Calculated properties

* D019 Mg₃Sn: DFT (r2SCAN) B0 47 GPa
* BeHgGe₂P₄ [I4̄, tetragonal]: DFT (r2SCAN) B0 83 GPa
* AgMg2InSe4 [Cm]: DFT (r2SCAN) B0 46 GPa
* NaNiIO6 [P312]: r²SCAN+U B0 70 GPa
* Mn2Pt5Zn [Pbam]: DFT (r2SCAN) B0 208 GPa
* Sc₂GeI₂ [R3̄m, rhombohedral]: r²SCAN+rVV10 B0 31 GPa
* Mg₂Cd₃TeS₄ [I4̄m2, tetragonal]: r²SCAN+rVV10 B0 57 GPa
* NaZn3Ga2 [P6/mmm]: DFT (r2SCAN) B0 53 GPa